[DFT (LDA)] magnesium indium tin oxide (MgIn2SnO6) (space group R3, #146), neutral Mg antisite on the Sn site, 40-atom cell, from the pure elements (remark: doubtful: it includes the strain energy of another functional's geometry): formation enthalpy = 2.49 eV
[DFT-PBEsol] ordered LaIn0.5Ga0.5 (space group P4/mmm, #123), (1 1 0) slab, 8.0 Å film: calculated band-gap energy = 0.00 eV
[MS0] lanthanum gold nitride (LaAuN) (space group P4/nmm, #129): density of electronic states g(E) within roughly 0.4 eV on either side of the Fermi level = 0.306 states/eV per atom
[EV93] rubidium platinum oxide (Rb3PtO4) (space group I4/mmm, #139): density of electronic states g(E) within roughly 0.4 eV on either side of the Fermi level = 0.967 states/eV per atom